## YTh$_{3}$O$_{8}$ (space group #12)
HSE06 results
calculated band gap E$_{g}$: 1.88 eV

## adolfpateraite (KUO$_{2}$(SO$_{4}$)(OH)·H$_{2}$O)
r2SCAN results
energy separation ΔE to the next valence band: 0.00 eV